DFT results

## B2 VRu in Pm-3m, +1.5% biaxial strain in the (110) plane
r2SCAN meta-GGA results
calculated E_gap: 0.00 eV
measured: unstrained VRu (CsCl type, Pm-3m): band gap = 0 eV (a metal, no gap)

## HfPdCuSi2 in I-4m2
r2SCAN meta-GGA results
unit-cell edge length a: 3.778 Å
lattice constant c: 10.36 Å
mass density: 9.086 g/cm³
average nearest-neighbor distance ⟨d_NN⟩: 2.442 Å

## Mg8SeSTe6 in #6, uniaxial [010] strain of -1%
HSE06 hybrid DFT results
calculated E_gap: 3.25 eV

## Ti3Cr2 in #166
SevenNet-0 (machine-learned potential) results
remark: doubtful: it relaxed to a cell whose proportions differ from the given one's by over 8%
elastic stiffness coefficient c44: 13.91 GPa
ν_H: 0.417
polycrystalline P-wave velocity: 5.242 km/s
speed of sound (shear waves, polycrystal): 1.979 km/s
elastic Debye temperature θ_D: 274.0 K

## TaRuSb in #216, uniaxial [001] strain of +2.4%
DFT (PBEsol) results
strain energy: 6.329 meV/atom
tension-positive uniaxial stress: 4.479 GPa

## ZrAu2CuZn2 in #12
r2SCAN meta-GGA results
average volume per atom: 16.4 Å³/atom

## SrHfO3 in Cmcm
mBEEF results
average volume per atom: 13.5 Å³/atom

## LaPt4Al3 in #166, ε_biax = +0.75% in the (11-20) plane
r2SCAN meta-GGA results
remark: without LO-TO splitting
highest-frequency Γ mode without LO–TO splitting: 340 cm^-1

## chalcopyrite Ga0.5Al0.5As in #122
r2SCAN+D3(BJ) results
calculated E_gap: 1.81 eV

## Ag3BiS4 in #12
MACE-MPA-0 (machine-learned potential) results
lowest optical phonon frequency at Γ (imaginary shown as negative): 43.91 cm^-1

## Lu3Ni2O6 in #139, at the lattice parameters of La3Ni2O6
r2SCAN meta-GGA results
DOS near E_F (about ±0.4 eV): 0.293 states/eV per atom

## cubic MnZrF6
PBE0 results
lowest optical phonon frequency at Γ (imaginary shown as negative): 28.41 cm^-1

## TaNb2Si2 in #127
MS1 results
ΔE_f: -0.56 eV/atom

## Sc2S2Se in R-3m
SG4 results
hole effective mass (harmonic mean over directions): 0.373 m_0

## kotulskite (PdTe) in P63/mmc, +1% biaxial strain in the (0001) plane
DFT-LDA results
DOS near E_F (about ±0.2 eV): 0.506 states/eV per atom
avg. Fermi velocity v_F: 5.949 10⁵ m/s
strain energy: 2.287 meV/atom
mean in-plane stress (negative in compression): 1.893 GPa

## Y8Si5C in #82
PET-OMat-S (machine-learned potential) results
average volume per atom: 23.2 Å³/atom